Compound & Symmetry & Case & Method & Result \\
\hline
V (vanadium) & - & (110)-oriented film, about 11 Å thick, with Mn for the outermost V & GGA-PBE & density of states within about 0.2 eV of the Fermi level 0.949 states/eV per atom \\
TiTaSi4 & P21/m & (010) surface, 7.1 Å film & RPBE & density of states within about 0.2 eV of the Fermi level 0.398 states/eV per atom \\
Ca3Hg2 & P4/mbm & (100) surface, 4.2 Å film & GGA-PBE & density of states within about 0.2 eV of the Fermi level 0.861 states/eV per atom \\
W$_2$Ni$_3$Si & P6$_3$/mmc & (10-10) face, 12.3 Å film & GGA-PBE & density of states within about 0.2 eV of the Fermi level 1.127 states/eV per atom \\
HfZr$_2$N$_3$ & Immm & (010) face, 9.1 Å film & LDA & density of states within about 0.2 eV of the Fermi level 0.425 states/eV per atom \\
RuCoNiSi$_6$ & Imm2 & (100) face, 5.7 Å film & LDA & density of states within about 0.2 eV of the Fermi level 0.399 states/eV per atom \\
Ta$_2$NbC$_3$ & P-3m1 & - & BLYP & density of states within about 0.2 eV of the Fermi level 0.310 states/eV per atom \\
delta′-niobium nitride & - & (10-10) face, 10.2 Å film & r²SCAN & density of states within about 0.2 eV of the Fermi level 0.404 states/eV per atom \\
MoGeSi & I4mm & - & GGA-PBE & density of states within about 0.2 eV of the Fermi level 0.121 states/eV per atom \\
orthorhombic ruthenium diboride & - & (100) face, 8.6 Å film & r²SCAN & density of states within about 0.2 eV of the Fermi level 0.266 states/eV per atom \\
WAlN$_2$ & P3m1 & - & AM05 & density of states within about 0.2 eV of the Fermi level 0.666 states/eV per atom; mean Fermi velocity 2.461 10⁵ m/s \\
CuAl2-type Zr$_2$Ni & - & (101) face, 4.1 Å film & GGA-PBE & density of states within about 0.2 eV of the Fermi level 1.271 states/eV per atom \\